Computed values

CaLaYCu6 in P6/mmm
functional: GGA-PBEsol
softest optical mode frequency at q = 0 (negative if unstable): 35.98 cm-1